PBEsol gives the band of the rock of CH3 bonded to C (the 2nd highest in wavenumber of 5 such; 2 modes per cell) at the reacting site after the step O-HfCl3* + tBuOH → O-HfCl2(OtBu)* + HCl (earlier: HfCl4 binds at O-H and loses Cl as HCl) on OH-terminated α-cristobalite SiO2(101) with 4.9 single Si-OH groups per nm² (1.6 nm² cell) (remark: not checked against measurements; the product may have lower forms) a per-cell infrared absorption intensity for light polarized normal to the surface of 15 km/mol.